First-principles data

At the PBEsol level, Ba3SnS4 in Pmm2, no. 25 (under 4 GPa) shows a minimum optical phonon frequency ω_min at the Γ point (imaginary modes negative) of 36.28 1/cm.
At the PBEsol level, SnMoGe2 in Pmc21 (on the lattice of SnPbGe2) shows a minimum optical phonon frequency ω_min at the Γ point (imaginary modes negative) of 26.37 1/cm.
According to PET-MAD-S 1.6 (machine-learned potential), Ti4Si3Pd in P4/mmm, no. 123 has a minimum optical phonon frequency ω_min at the Γ point (imaginary modes negative) of 137.2 1/cm.
According to HSE06, A15 Ti3Ir in Pm-3n, no. 223 has a minimum optical phonon frequency ω_min at the Γ point (imaginary modes negative) of 69.51 1/cm.
According to r2SCAN, ordered Rb0.5K0.5F in R-3m, no. 166 has a minimum optical phonon frequency ω_min at the Γ point (imaginary modes negative) of 94.31 1/cm.
According to PET-MAD-S 1.6+D3(BJ) (machine-learned potential), FrRbAg2Te2 in P-3m1, no. 164 (under 1.5 GPa) has a minimum optical phonon frequency ω_min at the Γ point (imaginary modes negative) of 38.28 1/cm.
According to HSE06, Ca2PtPd in Fm-3m, no. 225 has a minimum optical phonon frequency ω_min at the Γ point (imaginary modes negative) of 64.34 1/cm.
At the PBEsol level, YCu4Ag in F-43m, no. 216 shows a minimum optical phonon frequency ω_min at the Γ point (imaginary modes negative) of 111.0 1/cm, an EPC constant λ of 0.286 and a 300 K electron mean free path of 7.458 nm.
At the PET-OMat-S (machine-learned potential) level, β-WB in Cmcm, no. 63 (-1.2% strain applied along the [010] axis) shows a minimum optical phonon frequency ω_min at the Γ point (imaginary modes negative) of 152.2 1/cm.
According to HSE06, Cd4ZnSeTe4 in I-4m2 (-2.25% biaxial strain in the (001) plane, other dimensions held) has a minimum optical phonon frequency ω_min at the Γ point (imaginary modes negative) of 28.61 1/cm.
According to r2SCAN, Mo3AlNi2 in P3m1, no. 156 has a minimum optical phonon frequency ω_min at the Γ point (imaginary modes negative) of -50.85 1/cm.
According to r2SCAN, BaAu2SiTe3Se in P1, no. 1 (uniaxial [100] strain of +1.6%, laterally clamped) has a minimum optical phonon frequency ω_min at the Γ point (imaginary modes negative) of 18.88 1/cm.
At the MACE-MPA-0 (machine-learned potential) level, wolframite-type NiMoO4 ((010) biaxial strain, ε∥ = +2%, ε⊥ = 0) (remark: not the ground state) shows a minimum optical phonon frequency ω_min at the Γ point (imaginary modes negative) of 67.46 1/cm.
According to AM05, Hf2Mn in I4/mmm has a minimum optical phonon frequency ω_min at the Γ point (imaginary modes negative) of 83.70 1/cm.
According to HSE06, MgIrGa in I4mm (+2% biaxial strain in the (001) plane) has a minimum optical phonon frequency ω_min at the Γ point (imaginary modes negative) of 160.5 1/cm.
According to PET-MAD-S 1.6 (machine-learned potential), Na4BaSb2 in R-3m, no. 166 (same cell size and shape as Na4BaAs2) has a minimum optical phonon frequency ω_min at the Γ point (imaginary modes negative) of 37.55 1/cm.